Simulation summary

According to PET-OMAD-S (machine-learned potential), a Sn(Mg) center in CaMg4Pd2 (space group P4_2/mnm, no. 136) (sublattice concentration 1/16) has a substitution energy of -0.65 eV.

At the OFR2 level, Cd substituting for Zn (next to 8 Sc and 6 Zn) in Sc5FeZn4 (space group P4/mmm) (1 in 16) (remark: doubtful: it includes the strain energy of another functional's geometry) shows a substitution energy of 0.34 eV.

At the DFT-HSE06 level, a B(C) center in Ti3C2Si MAX phase (sublattice concentration 1/16) shows a substitution energy of 1.21 eV.

According to DFT-HSE06, a Fe(Mo) center (site 2 of 3) in WMo3S2Se6 (space group Pmm2, no. 25) (sublattice concentration 1/6) (remark: doubtful: it includes the strain energy of another functional's geometry) has a substitution energy of 3.24 eV.

According to DFT-r2SCAN, a Pb(Au) center (site 2 of 2) in Tl2Au4S3 (space group Pmmn, no. 59) (sublattice concentration 1/16) has a substitution energy of 0.90 eV.

According to DFT-HSE06, a Si(Ga) center in RuPdGaAl (space group F-43m, no. 216) (sublattice concentration 1/8) (remark: doubtful: it includes the strain energy of another functional's geometry) has a substitution energy of 0.41 eV.

At the r2SCAN+SOC level, a Ga(Cd) center (site 1 of 3) in Cd3Zn3Se2Te4 (space group P3m1, no. 156) (sublattice concentration 1/12) (remark: doubtful: it includes the strain energy of another functional's geometry) shows a substitution energy of 0.99 eV.

According to MS1, a Pb(Mg) center in Heusler MgNi2In (sublattice concentration 1/8) (remark: doubtful: it includes the strain energy of another functional's geometry) has a substitution energy of 1.32 eV.